Calculated properties

a free-standing (110) film of 6 cation layers cut from rutile (P42/mnm) TiO2, 2×1 cell, bare, doped with 2 Al for Ti and 1 O vacancy per 38 Å² cell, dopants in the second cation layer; one-shot HSE06 on r2SCAN+rVV10 orbitals and geometries (remark: not checked against measurements; one-shot gaps come out too wide in this compound; the k-mesh can miss a band edge); electron affinity (face near the dopants) 4.93 eV; electron affinity (far face) 4.42 eV; theoretical band gap (counting any surface states) 3.76 eV
free-standing (001) slab of polar orthorhombic (Pca21) ZrO2 with 6 cation layers, 1 HCl added per 27 Å² cell on each of the two surfaces, polar c axis, (+) and (−) faces those of the as-cut slab; HSE06 on r2SCAN+rVV10 geometries (remark: not checked against measurements; the film left that phase as it relaxed, and what it became depends on the search; sensitive to the arrangement of H; the k-mesh can miss a band edge); electron affinity (polarization's positive face) 3.80 eV
unsupported 8-cation-layer Hf0.5Zr0.5O2 (100) slab cleaved from the tetragonal P42/nmc phase, orientation given in the axes of a 3.6 × 3.6 × 5.2 Å cell, Hf planes alternating with Zr planes, 1 H2O per surface, in-plane cell area 37 Å²; r2SCAN+rVV10 (remark: not checked against measurements; it may have no barrier to the lower form; sensitive to the arrangement of H; only metastable; the k-mesh can miss a band edge); electron affinity (from the bulk band edge, mean of both faces) 1.98 eV
free-standing rutile (P42/mnm) GeO2(110) slab with 6 cation layers, 2x1 slab supercell without adsorbates; r2SCAN+rVV10 (remark: not checked against measurements; the k-mesh can miss a band edge); electron affinity (from the bulk band edge, mean of both faces) 6.03 eV